{"formula": "YSc3Cu4", "sg": "P4/mmm", "case": "zirconium substituting for scandium (Zr_Sc) (site 3 of 3), substitution level 1/12", "xc": "HSE06", "ΔE_sub [eV]": 0.36}
{"formula": "PtAg3", "sg": "Pm-3m", "case": "aluminum substituting for platinum (Al_Pt), substitution level 1/8", "xc": "r²SCAN+rVV10", "ΔE_sub [eV]": -0.33}
{"formula": "Ra3Mg2Sb4", "sg": "C2/m", "case": "tin substituting for antimony (Sn_Sb) (3-fold site), substitution level 1/16", "xc": "vdW-DF2", "remark": "doubtful: it includes the strain energy of another functional's geometry", "ΔE_sub [eV]": 1.37}
{"formula": "Mg3CdS4", "sg": "P-43m", "case": "Se substituting for S, 1 in 16", "xc": "r²SCAN+D3(BJ)", "ΔE_sub [eV]": 0.48}
{"formula": "LaAl4", "sg": "Immm", "case": "Hf substituting for La, 1 in 5", "xc": "PET-OMAD-S (machine-learned potential)", "ΔE_sub [eV]": 1.83}
{"formula": "Heusler NbRu2Al", "case": "molybdenum substituting for aluminum (Mo_Al), substitution level 1/8", "xc": "r2SCAN", "ΔE_sub [eV]": 3.41}
{"formula": "CaN6", "sg": "Fddd", "case": "As substituting for N (2-fold site), 1 in 36", "xc": "r2SCAN", "ΔE_sub [eV]": 3.21}
{"formula": "Zr2Ag", "sg": "I4/mmm", "case": "lead substituting for silver (Pb_Ag), substitution level 1/9", "xc": "r2SCAN", "ΔE_sub [eV]": -0.16}
{"formula": "BaScCuSe3", "sg": "P2_1/m", "case": "antimony substituting for selenium (Sb_Se) (next to 1 Cu and 2 Sc), substitution level 1/12", "xc": "MACE-MPA-0 (machine-learned potential)", "ΔE_sub [eV]": 2.31}
{"formula": "MgPb3S2Se2", "sg": "R3m", "case": "Bi substituting for Pb (next to 6 S), 1 in 12", "xc": "optB88-vdW", "remark": "doubtful: it includes the strain energy of another functional's geometry", "ΔE_sub [eV]": 1.32}
{"formula": "Y3Ag3Ga8", "sg": "C2/m", "case": "Ca substituting for Y (17-fold site), 1 in 6", "xc": "PET-MAD-S 1.6 (machine-learned potential)", "ΔE_sub [eV]": 0.39}
{"formula": "Y5Ge3", "sg": "P6_3/mcm", "case": "tin substituting for germanium (Sn_Ge), substitution level 1/12", "xc": "r²SCAN+rVV10", "ΔE_sub [eV]": 0.31}
{"formula": "beta-Y2NCl3", "sg": "C2/m", "case": "I substituting for Cl (site 2 of 3), 1 in 18", "xc": "PET-OMAD-S (machine-learned potential)", "ΔE_sub [eV]": 1.37}
{"formula": "cubic perovskite SrSiO3", "case": "sulfur substituting for oxygen (S_O), substitution level 1/24", "xc": "r²SCAN+D3(BJ)", "ΔE_sub [eV]": 5.71}
{"formula": "Hf3TiC4", "sg": "C2/m", "case": "tantalum substituting for titanium (Ta_Ti), substitution level 1/6", "xc": "PBEsol", "ΔE_sub [eV]": -0.21}
{"formula": "SrCa8Mg4", "sg": "C2/m", "case": "tantalum substituting for calcium (Ta_Ca) (14-fold site), substitution level 1/16", "xc": "PET-MAD-S 1.6 (machine-learned potential)", "ΔE_sub [eV]": 3.67}